Calculated properties

With PBE, we obtain for La2ScInO6 in P21/c a unit-cell parameter a of 8.270 Å, a length of lattice vector b of 5.729 Å, a unit cell dimension c of 5.921 Å, a theoretical density of 6.316 g/cc, a mean nearest-neighbor separation of 2.192 Å and an angle β between the conventional lattice vectors a and c of 90.07 °.
With PBE+D3(BJ), we obtain for W2SeTe3 in P3m1 (-2.4% biaxial strain in the (0001) plane) (remark: without LO-TO splitting) a highest phonon wavenumber at q = 0 (without LO–TO splitting) of 280 cm-1.